When CdHgS2 (11-20) (space group P3m1) (t_film = 8.3 Å) is calculated with r2SCAN meta-GGA, the electron affinity is 4.32 eV.
We ran r2SCAN meta-GGA on Ga8S8Te3Se (space group Pmm2) and found that its hole effective mass (harmonic mean over directions) is 1.923 mₑ and its E_mix (ref. Ga2S2Te and Ga2S2Se, both I41md) is 1.892 meV atom⁻¹.
When ScPt2Zn (space group I-4m2) is calculated with r2SCAN meta-GGA, the unit cell dimension a is 3.832 Å and the lattice parameter c is 8.589 Å.
When the (110) surface of Cu2O3 (space group Fdd2) (11.2 Å film) is calculated with r2SCAN meta-GGA, the electron affinity is 7.20 eV.
When Ni2GaGe2 (010) (space group Pmmn) (t_film = 8.2 Å) is calculated with DFT (PBEsol), the surface formation energy is 0.94 J m⁻².
When LaNi2SbC (space group Cmcm) is calculated with MACE-MPA-0 (machine-learned potential), the Hill-averaged shear modulus GH is 44.40 GPa, the isotropic Young's modulus in the Voigt–Reuss–Hill (VRH) scheme is 115.6 GPa, the ω_max(Γ) of the simulation cell is 744.7 cm⁻¹, the ν (Hill average) is 0.301, the longitudinal sound speed in the polycrystalline material is 4.542 km s⁻¹ and the transverse elastic wave velocity in the polycrystal is 2.422 km s⁻¹.
We ran r2SCAN meta-GGA on the neutral Cu_Zr defect (16-fold site) in ZrCu3 (space group C2/m) (supercell size: 36 atoms) and found that its mean outward relaxation of the nearest neighbours around the defect is -0.061 Å and its displacement d_max of the most displaced host atom is 0.262 Å.
We ran rVV10 on a 2D sheet of Hf4PtS10 (space group C2/m) (number of layers: 2) and found that its ionization energy is 6.41 eV.
When a neutral Cu vacancy (site 4 of 5) in NiAgCu5 (space group I4mm) (35-atom cell) is calculated with HSE06 hybrid DFT, the density of states within about 0.4 eV of the Fermi energy is 0.298 states/eV per atom.
We ran DFT (PBEsol) on Cu3Ga3S2O4 (space group P-1) and found that its V/N is 13.1 Å^3/atom.
When the In_Ga defect in Cu2Ga2Se3Te (space group C2) (on 1 of 8 sublattice sites) is calculated with r2SCAN+rVV10, the calculated largest Eg near the Fermi energy is 0.537 eV and the calculated ε(lowest unoccupied) − ε(highest occupied) is 0.537 eV.
We ran DFT (PBEsol) on the (001) surface of Ti8C2N (space group C2/m) (9.0 Å film) and found that its surface formation energy is 2.01 J m⁻².